Simulation summary

## W (110), bare, reaction HfCp(NMe2)3 → C11H22HfN3* + H* (by C-H scission; HfCp(NMe2)3 = (cyclopentadienyl)tris(dimethylamido)hafnium) at a full inhibitor layer of butanethiol (bound by BuSH → C4H9S* + ½ H2; 6.1 per nm²), 1.48 nm² of surface per supercell
rev-vdW-DF2//r²SCAN+rVV10 results
remark: not checked against measurements; from a constrained structure, not a true saddle
energy of the transition state with respect to the separated reactants: 8.51 eV
E_TS − E_IS, with the adsorbed state as initial state (IS): 8.98 eV
ΔE‡ shift of the TS level by the inhibitor (inhibited − uninhibited, best site on each): 11.18 eV